Simulation summary

scandium sesquiselenide (space group Immm, #71) | MACE-MPA-0 (machine-learned potential) | volume: 32.7 Å³ per atom
aluminum orthoarsenate (space group Cmcm, #63) | DFT-HSE06 | calculated smallest direct gap: 5.035 eV
tetragonal strontium tin oxide, +3% biaxial strain in the (001) plane, other dimensions held | N12 | calculated band gap: 1.34 eV; vs experiment: unstrained SrSnO3 (Pnma): band gap = 4.16 eV
Ag<sub>2</sub>LuNaCl<sub>6</sub> (space group R3, #146), at 6 GPa | DFT-r2SCAN | volume: 21.8 Å³ per atom
TaSnTiS<sub>6</sub> (space group P3m1, #156), +1% uniaxial strain along [11-20] | rVV10 | density of states within about 0.2 eV of the Fermi level: 0.348 states/eV per atom | energy relative to the unstrained cell: 0.824 meV/atom | uniaxial stress, positive in tension: 1.224 GPa
CS2 (space group P42/mnm) | rev-vdW-DF2 | calculated smallest direct gap: 2.852 eV
InLa<sub>6</sub>Ge<sub>2</sub> (space group P-62m, #189), on the lattice of La6InSn2 | DFT-HSE06 | calculated band gap: 0.00 eV
Cr<sub>4</sub>Mo<sub>2</sub>V<sub>3</sub> (space group P-3m1, #164), at 20 GPa | DFT-r2SCAN | lattice constant a: 4.075 Å | lattice constant c: 7.521 Å | density: 8.488 g/cm³ | mean distance to the nearest neighbour: 2.463 Å | shortest distance from Mo to its first shell of neighbours: 2.490 Å | longest distance from Mo to its first shell of neighbours: 2.876 Å